First-principles data

- free-standing HfO2 slab (parent phase: polar orthorhombic Pca21, orientation: (001), cation layers: 6), polar axis c, at -3% biaxial strain, bare, faces named by its polarization as cut: r2SCAN+rVV10 (remark: not checked against measurements; the film left that phase as it relaxed, and what it became depends on the search) mean cation–O bond length for 2-coordinate O on the positively polarized surface 2.00 Å, average q_Bader of O bound to 2 cations (P+ face) -1.27 e, mean cation–O bond length for 3-coordinate O on the positively polarized surface 2.05 Å, average q_Bader of O bound to 3 cations (P+ face) -1.29 e, mean cation–O bond length for 4-coordinate O on the positively polarized surface 2.21 Å, average q_Bader of O bound to 4 cations (P+ face) -1.33 e
- gas-phase reaction Zn(C2H5)(hfac) → Zn + CH3CH2OC(CF3)CHC(CF3)O, hfac: hexafluoroacetylacetonate: CCSD(T)//PBE0-D3(BJ) (remark: not checked against measurements) enthalpy of reaction at 298 K 205.9 kJ mol⁻¹
- low-density a-InGaZnO4 model with ρ = 5.24 g·cm⁻³, O atom (bonded to 1 In, 2 Ga and 1 Zn at 1.83 to 2.29 Å), defect-free, quenched sample 3: r2SCAN with semicore states (remark: such values missed their lab check; a learned potential made the glass) C_Q (e²qQ/h) of ¹⁷O -3.51 MHz
- F atom loss from gaseous W(CF3)F5 to form W(CF3)F4: PBE0-D3(BJ)//ωB97X-D3(BJ) (remark: not checked against measurements) BDE(0 K) 4.33 eV
- (001)-oriented polar orthorhombic Hf0.5Zr0.5O2 (space group Pca2_1) between short-circuited (110)-oriented tungsten electrodes, 8 cation planes thick, ordered alloy, bcc W strained to fit the film, abrupt single-domain model, polarization counted from cubic fluorite, with W in place of all the outermost cations and 1 O added for each outermost cation at its top interface, polarized away from the top interface: HSE06 band edges on the r2SCAN+rVV10 line-up (remark: this method missed its lab check; the film became distorted at an interface) n-type Schottky barrier with polarisation pointing away from the interface 2.72 eV, EC − EF at the interface that the polarisation points towards 2.45 eV, depth of the valence-band maximum below the electrode Fermi level (P away from the interface) 3.08 eV, p-type SBH (polarization into the interface) 3.36 eV
- the gas-phase protolysis AlH(CH3)2 + N2H4 → Al(NH2NH)(CH3)2 + H2: r2SCAN-D4//ωB97X-D3(BJ) ΔH_rxn at 298 K -98.7 kJ mol⁻¹
- periodic stack of TiO2 and SiO2 (001) layers sharing one rutile lattice, 2 and 2 cation planes in turn, stress-free, space group P-421m, the ideal rutile cell's axes a ≤ b: DFT-LDA (remark: not checked against measurements; functionals disagree on whether it's polar; undoped rutile TiO2 comes out much too soft) ionic polarisation using formal charges 0.0 μC/cm2
- gaseous Mg(NMe2)(OH), name: (dimethylamido)(hydroxo)magnesium: ωB97M-V//ωB97X-D3(BJ) nitrogen 2p content of the orbital vacated by vertical electron removal 77 %, hydrogen 1s content of the orbital vacated by vertical electron removal 19 %, √⟨r²⟩ of the orbital emptied upon vertical ionization 1.5 Å
- gaseous Si(SiCl3)⁻, triplet, anion of: (trichlorosilyl)silicon: r2SCAN-D4//ωB97X-D3(BJ) (remark: the singlet is spin-contaminated, so the true gap is probably about twice this) Eel(S = 0) − Eel(S = 1) 0.15 eV
- In2O3 in the amorphous state, O atom (neighbours In at 2.17 Å (which has 5 O), In at 2.22 Å (5 O), In at 2.28 Å (4 O), In at 2.32 Å (6 O); 3.64 Å from the defect) at an O vacancy (charge 0; the missing O was bonded to 3 In; nearest metals In at 1.5 Å, In at 1.8 Å, In at 3.0 Å, In at 3.6 Å and In at 3.7 Å): HSE06 ΔSCF on r2SCAN geometries (remark: not checked against measurements; a learned potential made the glass) XPS chemical shift ΔEb of the O 1s level relative to its mean in the defect-free film 0.31 eV
- (111)-oriented silicon in which every top surface atom carries one H atom, etch step (*Si)SiH3 + H(g) → *Si• + SiH4(g) (H• breaking the last Si-Si back bond), 1.15 nm² cell: r2SCAN+rVV10 outward surface dipole change per cell from before to after the step, with any gas-phase product removed -0.01 e Å
- non-crystalline In–Ga–Zn oxide with [In]:[Ga]:[Zn] = 1:3:2, Zn atom (bonded to 4 O; 2.45 Å from the defect) at interstitial H (charge +1; as a hydroxyl; nearest metals Zn at 2.4 Å, Zn at 2.5 Å, In at 2.6 Å, Ga at 2.6 Å and In at 2.7 Å): HSE06 on r2SCAN geometries (remark: such values missed their lab check; a learned potential made the glass) C_Q(⁶⁷Zn) 28.7 MHz
- bare AlN(10-10), surface N atom (bonded to 3 Al, and to Si of the adsorbate; 0.2 Å above the adsorbate-free surface's top heavy atom) beside reacted SiMe3Cl (split into C3H9Si (on Al and N) and Cl (on Al)), coverage 1.08 per nm²: HSE06 ΔSCF on r2SCAN+rVV10 geometries (remark: its lab check passed, but had no case like this; other products may be lower) BE(N 1s) relative to E_vac of the surface prior to adsorption (single-line experimental calibration) 402.07 eV, N 1s core-level shift with respect to the substrate line 0.95 eV
- monoclinic hafnium zirconate (Pc, monoclinic), N_O, polar orthorhombic phase, Hf and Zr in alternate (001) planes, charge 0, spin 1/2, on the O site with 2 Hf and 1 Zr at a mean 2.11 Å, about C1 symmetry, nucleus: Hf with 6 O at 2.04 to 2.24 Å and 1 N at 2.18 Å, 2.18 Å from the atom with the most spin: HSE (remark: this charge is never the stable one; the isotropic part lacks core polarization) smallest-magnitude principal value of the ¹⁷⁷Hf hyperfine tensor -17.1 MHz, ¹⁷⁷Hf principal hyperfine coupling constant (middle by magnitude) -18.2 MHz, principal component of A(¹⁷⁷Hf) with the largest absolute value -19.7 MHz
- RhCl(PF3)* dissociation into RhCl* and PF3* on Rh(111) with 4.0 preadsorbed CO per nm², 1.01 nm² cell: rev-vdW-DF2 (remark: this method missed its lab check on clean surfaces' barriers) ETS − EIS, with the adsorbed reactant as initial state 0.49 eV, reverse barrier height, Eb,rev, from products at infinite separation on the surface 0.56 eV, change in transition-state energy from the clean surface, with both energies relative to the gas 0.23 eV
- Pt(MeCp)Me3 adsorbed on Si0.5Ge0.5(100)-(2×1), with one Cl on each dimer atom, coverage 0.82 per nm², intact: r2SCAN+rVV10 (remark: not checked against measurements; one random arrangement of the alloy) electronic adsorption energy ΔE_ads, exothermic negative -0.52 eV
- the gas-phase dissociative electron attachment e⁻ + ZnEt2(NMe3) → ZnEt(NMe3) + C2H5⁻: B2GP-PLYP-D3(BJ)//ωB97X-D3(BJ) (remark: not checked against measurements) thermochemical reaction threshold ΔE(0 K) 3.17 eV
- tetragonal moly disilicide (I4/mmm, tetragonal), Ge_Mo: RPBE on r2SCAN geometries (remark: not checked against measurements; may not be converged with the cell's size) defect formation energy of dissolved Ge, chemical potentials fixed by bulk Ge and bulk Mo 5.48 eV
- β-Si3N4(0001) (NH2: 6.0 nm⁻², NH: 6.0 nm⁻²), band of the N-H stretch of weakly hydrogen-bonded NH bonded to two Si (one mode per cell) at the reacting site after the step N-H* + SiH3(NiPr2) → N-SiH3* + HNiPr2, 1.5 nm² cell: r2SCAN+rVV10 (remark: the product may have lower forms) mean internuclear distance r of the bonds taking part in the stretch 1.017 Å, Cartesian force constant of the bonded pair projected onto the bond axis 39.6 eV/Å², hydrogen-bonding distance r(H···N) 2.41 Å
- Mn-segregated Mo(110)/3C-SiC(111) coincidence interface, Si-terminated, one solute atom per 0.84 nm², matched at 6:5 surface cells, rotated by 19.5°, SiC strained by 2.3% and 0.2%: r²SCAN (remark: this method missed its lab check; an idealized interface, with no sites tried inside the SiC) solute-induced change in the work of separation per solute atom in the Rice-Wang model, solute on the Mo side after fracture (negative = embrittling) -0.40 eV, W_sep(segregated) − W_sep(clean), solute on the Mo free surface -0.08 J/m²
- tetragonal (P42/nmc) Hf0.5Zr0.5O2:Gd with Gd at a cation-site fraction of 18.8% and compensating V_O at an O-site fraction of 4.69%, stress-free, one quasi-random Hf13Zr13Gd6O61 cell: r²SCAN (remark: the same calculation in r2SCAN+rVV10 missed its lab check; the tetragonal cell is distorted, and is tetragonal only on average; nearer to cubic than to tetragonal) average clamped static dielectric constant 31.7, minimum principal value of the static relative permittivity tensor at fixed strain 27.8, intermediate principal low-frequency dielectric constant at constant strain, ionic plus electronic 30.4, largest principal static dielectric constant at fixed strain 36.8
- gaseous IrHF3⁻, anion of: trifluorohydridoiridium: ωB97M-V//ωB97X-D3(BJ) spin multiplicity of the ground state 3
- hexagonal lanthanum(III) oxide, W_i, with the pure elements as reservoirs: r2SCAN with HSE06 band edges (remark: a lower state may be missing; an unsure finite-size correction; not checked against measurements) defect formation energy at mid-gap 3.59 eV, defect charge state q (EF at midgap) 4 e
- tetragonal copper dialuminide (I4/mcm, tetragonal), V_Cu-V_Al divacancy: r²SCAN (remark: this method missed its lab check on diffusion in compounds) c-axis migration barrier 0.63 eV, c-axis diffusion activation energy Q, E_f + Em, stoichiometric composition at 300 °C 2.63 eV
- free pair of neutral hydrogen and argon atoms, lowest electronic state found, relative to the separate atoms: scalar-relativistic r2SCAN (remark: not checked against measurements) pair potential V(r) at r = 0.25 Å 313.8 eV, pair potential V(r) at r = 0.3 Å 224.7 eV, pair potential V(r) at r = 0.35 Å 165.2 eV, pair potential V(r) at r = 0.4 Å 123.0 eV, pair potential V(r) at r = 0.45 Å 92.13 eV, pair potential V(r) at r = 0.5 Å 69.39 eV
- the gas-phase ligand exchange Al(CH3)2Cl + AlH3 → AlH(CH3)2 + AlH2Cl: ωB97M-V//ωB97X-D3(BJ) (remark: not checked against measurements) ΔH_rxn at 298 K 9.4 kJ mol⁻¹, reaction Gibbs free energy (T = 100 °C, p = 1 bar) 4.2 kJ mol⁻¹, reaction Gibbs free energy (T = 200 °C, p = 1 bar) 2.7 kJ mol⁻¹, reaction Gibbs free energy (T = 300 °C, p = 1 bar) 1.3 kJ mol⁻¹, reaction Gibbs free energy (T = 400 °C, p = 1 bar) -0.2 kJ mol⁻¹
- amorphous SiO2 surface with an OH density of 4.1 nm⁻², reaction [CH3O3S]* + HfCp(NMe2)3 → NMe2* + [CH3O3S]Hf(C5H5)(NMe2)2 (HfCp(NMe2)3 = (cyclopentadienyl)tris(dimethylamido)hafnium) at a full inhibitor layer of methanesulfonic acid (bound by MeSO3H + OH* → CH3SO3* + H2O; 3.4 per nm²), less one molecule per cell,, 1.45 nm² cell: HSE06-D3(BJ)//r2SCAN+rVV10 (remark: not checked against measurements; one patch of a glass that a learned potential made; the slab has a lower form) transition-state energy relative to the separated reactants -0.03 eV, activation barrier relative to the adsorbed state 0.84 eV, ΔEr for forming the adsorbed products from the non-interacting reactants -1.40 eV, ΔE, separated reactants → separated products -0.66 eV
- zinc-blende GaAs (F-43m), Si on As's site, charge -1: r²SCAN isotropic on-site force constant of Si 13.2 eV/Å²
- CH3CH2CH2 adsorbate on the Co/Si-terminated CoSi(100) facet: r2SCAN+rVV10//rev-vdW-DF2 (remark: the same calculation in rev-vdW-DF2 missed its lab check; the slab's lower magnetic state isn't used) formation energy referenced to gas-phase CH4 and H2 1.22 eV
- amorphous In-Ga-Zn oxide (In:Ga:Zn = 3:1:1), O atom (bonded to 3 In and 1 Zn; 2.77 Å from the defect) at an O vacancy holding two H (charge 0; as two H on metals; the missing O was bonded to 2 In and 2 Zn; nearest metals Zn at 1.9 Å, In at 2.2 Å, Zn at 2.5 Å, In at 2.5 Å and Zn at 3.0 Å): r²SCAN (remark: such values missed their lab check; a learned potential made the glass) C_Q (e²qQ/h) of ¹⁷O 2.20 MHz, quadrupolar asymmetry parameter ηQ 0.60
- NF3 adsorbed on an isolated graphene sheet, coverage 0.77 per nm², intact: rev-vdW-DF2//r2SCAN+rVV10 (remark: not checked against measurements) electronic adsorption energy ΔE_ads, exothermic negative -0.16 eV
- bare Mo(110), methanethiol adsorbed, 1.12 nm² cell, gas at 10 Pa: transition-state theory on r2SCAN+rVV10 log10 of the equilibrium site occupancy (fraction of sites) by the intact molecule at 250 °C, neglecting reactions 0.0